Simulation summary

Calculations on a C atom (in C4H10AlO; bonded to 3 H and C; one of 2 alike) of the adsorbed product of the step O-H* + AlMe2(OiPr) → O-AlMe(OiPr)* + CH4 on α-cristobalite SiO2(101) with 4.9 single silanols per nm² (coverage 0.61 per nm²) with PBEsol ΔSCF on r2SCAN+rVV10 geometries (remark: its lab check passed, but had no case like this; the product may have lower forms) yield a binding energy E_b of the carbon 1s level with respect to the vacuum level of the surface without adsorbates (calibrated to one measured line) of 289.86 eV.
With r2SCAN ΔSCF on r2SCAN+rVV10 geometries, we obtain for a C atom (bonded to 3 H and C) of intact adsorbed BuOH on hydroxylated (-111) surface of monoclinic HfO2 with 2.3 terminal and 2.3 bridging OH groups per nm² (coverage 0.76 × 10¹⁴ cm⁻²) (remark: its lab check passed, but had no case like this) a binding energy E_b of the carbon 1s level with respect to the vacuum level of the surface without adsorbates (calibrated to one measured line) of 290.26 eV.
With RPBE ΔSCF on r2SCAN+rVV10 geometries, we obtain for a C atom (in C4H10Al; bonded to 3 H and C; 3.9 Å above the adsorbate-free surface's top heavy atom) of reacted AlEt3 (split into C4H10Al (on Mo) and C2H5 (on Mo)) on clean Mo(110) surface (coverage 0.89 × 10¹⁴ cm⁻²) (remark: its lab check passed, but had no case like this; other products may be lower) a C 1s BE (vs. E_F, one-point calibration to experiment) of 284.51 eV.
Calculations on a C atom (in C4H11OSi; bonded to 2 H, O and C) of reacted SiMe3(OEt) (split into C4H11OSi (on Ru) and CH3 (on Ru)) on clean Ru(0001) surface (coverage 0.99 × 10¹⁴ cm⁻²) with RPBE ΔSCF on r2SCAN+rVV10 geometries (remark: its lab check passed, but had no case like this; other products may be lower) yield a C 1s BE (vs. E_F, one-point calibration to experiment) of 285.65 eV.